1. ScGaN2 [Cm]: PET-MAD-S 1.6 (machine-learned potential) frequency of the lowest Γ-point optical mode (negative values denote imaginary frequencies) 135.7 1/cm